Computed values

ordered AlSb0.75P0.25 (P-43m, #215) / PET-MAD-S 1.6+D3(BJ) (machine-learned potential) / enthalpy of mixing ΔH_mix from the F-43m end members AlP and AlSb: 52.90 meV atom⁻¹
ordered AlSb0.25P0.75 (P-43m, #215) / PBE+D3(BJ) / enthalpy of mixing ΔH_mix from the F-43m end members AlP and AlSb: 63.03 meV atom⁻¹